First-principles data

amorphous mixed oxide of indium, gallium and zinc in the atomic proportions 10:1:1, Zn atom (bonded to 5 O; 2.27 Å from the defect) at an O vacancy holding two H (charge 0; as two H on metals; the missing O was bonded to 3 In and 1 Zn; nearest metals In at 2.1 Å, In at 2.2 Å, Zn at 2.3 Å, In at 3.1 Å and In at 3.2 Å) by r2SCAN meta-GGA (remark: such values missed their lab check; a learned potential made the glass) → ⁶⁷Zn quadrupole coupling constant (C_Q) 20.2 MHz, asymmetry η_Q of the quadrupole coupling tensor 0.30
silicon (Si) (space group Fd-3m), Cr interstitial at the 30° Shockley partial dislocation, Burgers vector 1/6⟨112⟩, line along ⟨110⟩, glide plane (111), core structure: glide set, with its core atoms paired along the line, one defect per 15.4 Å of line by HSE06 on r2SCAN geometries (remark: the same calculation in r2SCAN missed its lab check) → E_b to the dislocation (q = +1, E_b > 0 attractive) 0.57 eV
Hf (hcp) bicrystal with a (22-45) symmetric tilt boundary, rotation axis [1-100] by r2SCAN meta-GGA (remark: may depend on the cell's size; the boundary is a wide layer) → radius of the largest interstitial hole, to the nearest nucleus 2.25 Å
TiO2:Sn (rutile, 1 Sn_Ti in 8 f.u.), (001) film at +2% biaxial strain, space group P1, the ideal rutile cell's axes a ≤ b by r2SCAN+rVV10 (remark: this method missed its lab check; functionals disagree on whether it's polar; the cell is polar, so this may be a frozen ferroelectric's response; r2SCAN+rVV10 missed a lab check of how strain shifts anatase's soft mode; undoped rutile TiO2 comes out much too soft) → soft-mode wavenumber along a 35 cm⁻¹, b-axis soft-mode frequency 35 cm⁻¹, soft-mode frequency ω_s in the c direction 95 cm⁻¹, soft-mode fraction of the ionic dielectric constant along a 0.51, relative contribution of the soft mode to the lattice dielectric constant along b 0.61, soft-mode fraction of the ionic dielectric constant along c 0.53